DFT results

Task: estimate the optB88-vdW//rev-vdW-DF2 result for MoAl5 in P6_322.
Answer: formation energy per atom -0.2 eV atom⁻¹

Task: estimate the r2SCAN ΔSCF result for hafnium-site silicon next to oxygen-site carbon in monoclinic hafnia (charge -2, on the O site with 4 Hf at 2.14 to 2.25 Å, atom: Hf with 6 O at 2.05 to 2.27 Å and 1 C at 2.27 Å, 2.3 Å from the defect) (remark: such values missed their lab check, which had only other elements; the frozen core may make Hf's shifts 10 to 20% too large).
Answer: Hf 4f core-electron binding energy shift (ΔCEBE) relative to the pristine lattice -1.27 eV, initial-state Hf 4f binding-energy shift with respect to the pristine crystal -1.01 eV and screening contribution to the Hf 4f binding-energy shift with respect to the pristine crystal -0.26 eV

Task: estimate the rev-vdW-DF2 result for the phase change CdI2 (solid) → CdI2 (gas) (layered structure, space group P-3m1, 1 formula unit per primitive cell) (remark: this method missed its lab check on differences between like compounds; this functional's sublimation energies depend on the pseudopotentials).
Answer: sublimation energy at 0 K without ZPE 137.5 kJ/mol and ΔH_sub(298 K) 133.9 kJ/mol

Q: What does LC-ωPBE-D3(BJ)/SMD//B3LYP-D4 give for OH⁻-induced splitting of SiF3-SnH3 (SiGeSn model cluster) at its Si–Sn bond under aqueous conditions (3 further explicit waters, etchant at 1 mol/L, associative path) (remark: this method missed its lab check; the change with temperature is unreliable; rough, as its top isn't a saddle)?
A: The common logarithm of the transition-state theory (TST) rate per bond per second in 1 molar etchant at 80 °C is 5.9.

Task: estimate the ωB97M-V//r2SCAN+rVV10 result for SiH3(NMe2) adsorbed on bare amorphous InGaZnO4 (coverage 0.86 per nm², reacted: split into SiC2H8N (on O and Zn) and H (on Ga), 1 Si-H bond opened) (remark: not checked against measurements; one small patch, and a learned potential made the glass; other products may be lower).
Answer: reactive adsorption energy from the gas (negative if exothermic) -3.28 eV

Q: What does RPBE//rev-vdW-DF2 give for the surface reaction c-C6(ads) → chain-C6(ads) on TaSi2(10-12) with Si termination (chain-C6: a chain of bare carbon atoms, ring-C6: a ring of bare carbon atoms) (remark: not checked against measurements; the surface itself rearranges)?
A: The reaction energy with each species adsorbed separately is -0.96 eV.

Task: estimate the r2SCAN result for a threefold-coordinated Si site (two Si neighbors, one O neighbor) with H added to its dangling bond near the Al2O3/Si(001) boundary (0.6 Å into the Si from interface 2, the lower (001) face of Si against Al2O3) (remark: one site in one model; shallow levels aren't counted; a lower structure may be missing).
Answer: charge state of lowest formation energy over the whole Si band gap 0.00 e

Q: What does r2SCAN+rVV10//rev-vdW-DF2 give for Ru(C2H4)Cl3* dissociation into RuCl3* and C2H4* on Ru(0001) (remark: this method puts whole depositions too far uphill)?
A: The reaction energy with each species adsorbed separately is 0.40 eV.